First-principles data

KCaAs (P4/nmm, No. 129)
functional: GW (G0W0 from PBEsol)
calculated band gap E_g: 2.19 eV

Sr3GaO (Pm-3m)
functional: PET-OMAD-S (machine-learned potential)
arithmetic mean of the Voigt and Reuss shear moduli: 29.46 GPa
aggregate Young's modulus Y (VRH): 71.39 GPa
single-crystal elastic constant C11: 74.29 GPa
single-crystal elastic constant C12: 24.73 GPa
single-crystal elastic constant C44: 33.07 GPa
Voigt-Reuss-Hill Poisson ratio ν_VRH: 0.211

Fe3Cd (Cmmm)
functional: GGA-PBEsol
calculated band gap E_g: 0.00 eV

CsKCdO₂ (C2/m, No. 12)
functional: r²SCAN+rVV10
mean atomic volume: 21.2 Å^3/atom